Computed values

RhCu₅ [Cmmm], neutral V_Rh defect, 36-atom host supercell, Cu-rich regime | r²SCAN+SOC (remark: doubtful: it includes the strain energy of another functional's geometry) | E_form: 1.2 eV
SrCoRuGe₂ [I4̄m2], neutral V_Ge defect, pure-element reservoirs, 25-atom supercell | HSE (remark: doubtful: it includes the strain energy of another functional's geometry) | E_form: 3.5 eV
Ir₃Rh [C2/m], neutral Ir_Rh defect, 32-atom host supercell, Ir-rich regime | r²SCAN+SOC (remark: doubtful: it includes the strain energy of another functional's geometry) | E_form: 0.0 eV
In₃AlP₂Sb₂ [Amm2], neutral P_Sb defect (next to 2 Al and 2 In), pure-element reservoirs, 32-atom supercell | GGA-PBEsol | E_form: -0.3 eV
In3N2P [R3], neutral P vacancy (site 1 of 2), 24-atom cell, from the pure elements | BLYP+D3(BJ) (remark: doubtful: it includes the strain energy of another functional's geometry) | E_form: 1.3 eV
Cs2GeI4 [I4/mmm], neutral I vacancy (next to 1 Ge), 35-atom cell, from the pure elements | MS0 (remark: doubtful: it includes the strain energy of another functional's geometry) | E_form: 2.1 eV
MgZnCo₄S₈ [F4̄3m], neutral Cuᵢ defect, pure-element reservoirs, 28-atom supercell | r²SCAN | E_form: 1.7 eV
Hf2Ta3VC6 [P3m1], neutral Ta vacancy (site 2 of 3), 48-atom cell, from the pure elements | WC (remark: doubtful: it includes the strain energy of another functional's geometry) | E_form: 5.9 eV
Y₃PdIn₅ [P31m], neutral Inᵢ defect, pure-element reservoirs, 27-atom supercell | PET-OMAD-S (machine-learned potential) (remark: doubtful: a label or description may not fit the structure that was computed) | E_form: 1.8 eV
FeAl₂ [Fd3̄m], neutral V_Fe defect, 24-atom host supercell, Al-rich regime | HSE (remark: doubtful: it includes the strain energy of another functional's geometry) | E_form: -3.1 eV
VCoSi [R3̄m], neutral Hᵢ defect, pure-element reservoirs, 24-atom supercell | MACE-MPA-0+D3(BJ) (machine-learned potential) | E_form: -0.2 eV
LaTeO₄F [C2/m], neutral V_O defect (site 3 of 3), pure-element reservoirs, 28-atom supercell | AM05 (remark: doubtful: it includes the strain energy of another functional's geometry) | E_form: 0.9 eV
WPd₂ [Immm], neutral V_Pd defect, 27-atom host supercell, Pd-rich regime | r²SCAN | E_form: 2.6 eV
LaAu₇Zn₅ [C2], neutral V_Au defect (next to 6 Au, 2 La and 4 Zn), pure-element reservoirs, 26-atom supercell | HSE (remark: doubtful: it includes the strain energy of another functional's geometry) | E_form: 0.9 eV
KNa₂Ag₃P₂ [R3̄m], neutral Na_K defect, pure-element reservoirs, 32-atom supercell | PET-OMAD-S+D3(BJ) (machine-learned potential) | E_form: 0.5 eV
BaCaPd₁₀ [Pmmm], neutral V_Pd defect (site 4 of 5), pure-element reservoirs, 24-atom supercell | GGA-PBEsol | E_form: 1.0 eV